Calculated properties

CsNa2TaSeS3 (Cm, monoclinic) by DFT (LDA) => calculated band gap 2.17 eV
Ti2Ru(001) surface (Cmcm, orthorhombic), slab thickness = 11.0 Å by HISS => calculated band gap 0.00 eV
Au5Zn2 (C2/c, monoclinic) by HSE12 => calculated band gap 0.00 eV
VWMo2Si8 (Cmm2, orthorhombic) by DFT-HSE06 => calculated band gap 0.00 eV